Within PBE+D3(BJ), a two-dimensional crystal of As2Se3 (space group #12) (number of layers: 2) is found to have an electron affinity χ of 4.41 eV.